## the gas-phase reaction AsH2(NEtMe) → AsH2(NHMe) + C2H4
r²SCAN-D4//PBE0-D3(BJ) results
remark: not checked against measurements
ΔH‡ (298 K), one step: 253.8 kJ mol⁻¹

## protolytic elimination of HF from MoOF4 + CH3OH to form MoO(CH3O)F3 in the gas phase
PBE0-D3(BJ)//ωB97X-D3(BJ) results
remark: the same calculation in ωB97M-V missed its lab check on activation energies
298 K activation enthalpy for the singlet channel measured from the separated-reactant asymptote: 3.8 kJ mol⁻¹

## gas-phase reaction HCl + Si(OH)3(Si(OH)3) → SiH(OH)3 + SiCl(OH)3, second reactant: a molecular model of an oxygen vacancy, which is an Si-Si bond; surface modeled: silica
CCSD(T)//ωB97X-D3(BJ) results
remark: not checked against measurements
298 K activation enthalpy for the singlet channel measured from the separated-reactant asymptote: 88.9 kJ mol⁻¹

## gas-phase reaction RhF3 + H2 → RhHF2 + HF
PBE0-D3(BJ) results
remark: not checked against measurements; oxidative addition wasn't searched
single-step enthalpy of the transition state relative to separated reactants at 298 K: 16.7 kJ mol⁻¹
S(TS) − ΣS(separated reactants) at 298 K and 1 bar, one step: -119 J/(mol K)

## gas-phase reaction Si(CH3)3(OC(CF3)(CHC(CF3)(O))) → Si(CH3)3(OH) + CF3CCC(CF3)O
r²SCAN-D4//PBE0-D3(BJ) results
remark: the same calculation in ωB97M-V missed its lab check on main-group barriers
enthalpy of activation at 298 K for a single step: 302.4 kJ mol⁻¹

## gas-phase reaction SiH3(NMe2) + H2O → SiH3(OH) + HNMe2
PBE0-D3(BJ) results
remark: not checked against measurements; the barrier from the reactants' complex may be much higher
single-step enthalpy of the transition state relative to separated reactants at 298 K: 54.5 kJ mol⁻¹
S(TS) − ΣS(separated reactants) at 298 K and 1 bar, one step: -159 J/(mol K)

## gas-phase oxidative addition IrCp(CO) + SiH2Cl2 → Ir(SiH2Cl)CpCl(CO)
ωB97M-V//ωB97X-D3(BJ) results
remark: this method missed its lab check on activation energies; a lower saddle may exist; strong spin-orbit coupling is left out
transition-state enthalpy relative to the separated reactants at 298 K for the triplet pathway: 22.3 kJ mol⁻¹

## gas-phase reaction GeH3(OtBu) → GeH3(OH) + Me2C=CH2
ωB97M(2)//PBE0-D3(BJ) results
remark: not checked against measurements
ΔH‡ (298 K), one step: 242.7 kJ mol⁻¹

## the gas-phase ligand exchange MoCl4 + SiH2I2 → MoCl3I + SiH2ClI
PBE0-D3(BJ)//ωB97X-D3(BJ) results
remark: not checked against measurements
transition-state enthalpy relative to the separated reactants at 298 K for the triplet pathway: 49.1 kJ mol⁻¹

## gas-phase reaction Hf(NEtMe)4 → Hf(NHMe)(NEtMe)3 + C2H4
PBE0-D3(BJ) results
remark: not checked against measurements
ΔH‡ (298 K), one step: 266.6 kJ mol⁻¹
ΔS^‡ for one step at 298 K, 1 bar: -13 J/(mol K)

## the gas-phase reaction AlH2Me → AlH + CH4
PBE0-D3(BJ) results
remark: not checked against measurements
ΔH‡ (298 K), one step: 292.1 kJ mol⁻¹
ΔS^‡ for one step at 298 K, 1 bar: 10 J/(mol K)

## gas-phase reaction HfCpCl3 + Si(OOH)(OSiH3)3 → Hf(OOSi(OSiH3)3)Cl3 + CpH, second reactant: a molecular model of a hydroperoxide; surface modeled: silica
r²SCAN-D4//ωB97X-D3(BJ) results
remark: not checked against measurements; another of the model's groups binds in the highest saddle, which may lie too low; part of the path wasn't followed, so the barrier may be higher
298 K activation enthalpy for the singlet channel measured from the separated-reactant asymptote: 23.2 kJ mol⁻¹

## the gas-phase ligand exchange MoO2Cl2 + SiH(CH3)3 → MoH(O)2Cl + SiCl(CH3)3
PBE0-D3(BJ)//ωB97X-D3(BJ) results
remark: not checked against measurements
298 K activation enthalpy for the singlet channel measured from the separated-reactant asymptote: 67.8 kJ mol⁻¹

## protonolysis reaction TiI4 + (CH3)3CNH2 → Ti((CH3)3CNH)I3 + HI in the gas phase
ωB97M-V//ωB97X-D3(BJ) results
remark: this method missed its lab check on activation energies
298 K activation enthalpy for the singlet channel measured from the separated-reactant asymptote: 44.8 kJ mol⁻¹

## gas-phase reaction WHF3 → WF2 + HF
r²SCAN-D4//PBE0-D3(BJ) results
remark: not checked against measurements; the saddle lies below the separated products
ΔH‡ (298 K), one step: 273.4 kJ mol⁻¹

## gas-phase reaction Si2Cl6 + H2O → Si(SiCl3)Cl2(OH) + HCl
ωB97M-V//PBE0-D3(BJ) results
remark: not checked against measurements; the barrier from the reactants' complex may be much higher
single-step enthalpy of the transition state relative to separated reactants at 298 K: 61.2 kJ mol⁻¹
Gibbs free energy of activation at 298 K and 1 bar (one step, relative to separated reactants): 105 kJ mol⁻¹
Gibbs free energy of activation at 500 K and 1 bar (one step, relative to separated reactants): 135 kJ mol⁻¹
Gibbs free energy of activation at 700 K and 1 bar (one step, relative to separated reactants): 164 kJ mol⁻¹

## gas-phase reaction CH3CH2SH + cyclo[NHSiH2NHSiH2] → CH3CH2SSiH2NHSiH2NH2, second reactant: a molecular model of a silazane ring of two Si; surface modeled: silicon nitride
r²SCAN-D4//ωB97X-D3(BJ) results
remark: not checked against measurements; a structure keeps a stray imaginary mode
298 K activation enthalpy for the singlet channel measured from the separated-reactant asymptote: 67.0 kJ mol⁻¹

## gas-phase reaction Co(MeCp)(chd) + NH3 → Co(NH2)(chd) + MeCpH, chd: 1,3-cyclohexadiene
CCSD(T)//PBE0-D3(BJ) results
remark: not checked against measurements; the saddle lies below the separated products; a large T1 diagnostic; the products need a change of spin; the barrier from the reactants' complex may be much higher
single-step enthalpy of the transition state relative to separated reactants at 298 K: 215.8 kJ mol⁻¹

## the gas-phase reaction InCl2(NEt2) → InHCl2 + EtN=CHMe
ωB97M-V//PBE0-D3(BJ) results
remark: not checked against measurements
ΔH‡ (298 K), one step: 140.4 kJ mol⁻¹
Gibbs free energy of activation at 298 K and 1 bar (one step): 145 kJ mol⁻¹
Gibbs free energy of activation at 500 K and 1 bar (one step): 147 kJ mol⁻¹
Gibbs free energy of activation at 700 K and 1 bar (one step): 148 kJ mol⁻¹

## the gas-phase reaction Pb(NEtMe)2 → Pb(NHMe)(NEtMe) + C2H4
ωB97M-V//PBE0-D3(BJ) results
remark: not checked against measurements
ΔH‡ (298 K), one step: 249.5 kJ mol⁻¹
Gibbs free energy of activation at 298 K and 1 bar (one step): 250 kJ mol⁻¹
Gibbs free energy of activation at 500 K and 1 bar (one step): 249 kJ mol⁻¹
Gibbs free energy of activation at 700 K and 1 bar (one step): 248 kJ mol⁻¹

## gas-phase abstraction Ru(Me-amd)2(CO)2 + H → Ru(CH3NC(CH3)NCH2)(Me-amd)(CO)2 + H2, Me-amd: N,N'-dimethylacetamidinate
PW6B95-D3(BJ)//ωB97X-D3(BJ) results
remark: the same calculation in ωB97M-V missed its lab check on activation energies
activation enthalpy at 298 K relative to the separated reactants on the doublet surface: -5.9 kJ mol⁻¹

## gas-phase reaction CH2CHOH → CH2CO + H2
ωB97M(2)//PBE0-D3(BJ) results
remark: the same calculation in ωB97M-V missed its lab check on main-group barriers
enthalpy of activation at 298 K for a single step: 353.9 kJ mol⁻¹

## gas-phase reaction Ta(NtBu)(OiPr)3 → Ta(NtBu)H(OiPr)2 + Me2CO
r²SCAN-D4//PBE0-D3(BJ) results
remark: not checked against measurements; the saddle lies below the separated products
ΔH‡ (298 K), one step: 183.7 kJ mol⁻¹

## gas-phase oxidative addition MoCp2 + Si2H6 → Mo(SiH3)2Cp2
PW6B95-D3(BJ)//ωB97X-D3(BJ) results
remark: the same calculation in ωB97M-V missed its lab check on activation energies
transition-state enthalpy relative to the separated reactants at 298 K for the triplet pathway: 21.4 kJ mol⁻¹

## gas-phase ligand exchange Ru(C2H5)Cp(CO)2 + Si2H6 → RuHCp(CO)2 + CH3CH2SiH2SiH3
PW6B95-D3(BJ)//ωB97X-D3(BJ) results
remark: not checked against measurements; part of the path wasn't followed, so the barrier may be higher
298 K activation enthalpy for the singlet channel measured from the separated-reactant asymptote: 163.1 kJ mol⁻¹

## gas-phase reaction Sn(NHtBu)4 → Sn(NH2)(NHtBu)3 + Me2C=CH2
ωB97M(2)//PBE0-D3(BJ) results
remark: not checked against measurements
ΔH‡ (298 K), one step: 268.4 kJ mol⁻¹

## gas-phase addition MoO2(acac)2 + H2O → MoO(acac)2(OH)2, acac: acetylacetonate
PBE0-D3(BJ)//ωB97X-D3(BJ) results
remark: not checked against measurements
298 K activation enthalpy for the singlet channel measured from the separated-reactant asymptote: 107.1 kJ mol⁻¹

## gas-phase reaction SiH2Cl2 + HF → SiHFCl2 + H2
CCSD(T)//PBE0-D3(BJ) results
remark: not checked against measurements; the barrier from the reactants' complex may be much higher
single-step enthalpy of the transition state relative to separated reactants at 298 K: 135.7 kJ mol⁻¹

## gas-phase reaction Al(C2H5)2(EtCp) → Al(cyclo[C(CH2CH2)CHCHCHCH])(C2H5) + C2H6
ωB97M-V//PBE0-D3(BJ) results
remark: this method missed its lab check on main-group barriers
enthalpy of activation at 298 K for a single step: 209.3 kJ mol⁻¹

## gas-phase reaction LaEt3 + NH3 → LaEt2(NH2) + C2H6
CCSD(T)//PBE0-D3(BJ) results
remark: not checked against measurements; the reactants first form a complex; the barrier from the reactants' complex may be much higher
single-step enthalpy of the transition state relative to separated reactants at 298 K: -27.0 kJ mol⁻¹

## the gas-phase abstraction MoH2Cp2 + OH → MoHCp2 + H2O
PBE0-D3(BJ)//ωB97X-D3(BJ) results
remark: the same calculation in ωB97M-V missed its lab check on activation energies
activation enthalpy at 298 K relative to the separated reactants on the doublet surface: -29.8 kJ mol⁻¹

## the gas-phase reaction ZnH(hmds) → Zn + SiMe3(NHSiMe3), hmds: bis(trimethylsilyl)amido
ωB97M-V//PBE0-D3(BJ) results
remark: not checked against measurements; spin-contaminated
ΔH‡ (298 K), one step: 296.5 kJ mol⁻¹
Gibbs free energy of activation at 298 K and 1 bar (one step): 295 kJ mol⁻¹
Gibbs free energy of activation at 500 K and 1 bar (one step): 294 kJ mol⁻¹
Gibbs free energy of activation at 700 K and 1 bar (one step): 293 kJ mol⁻¹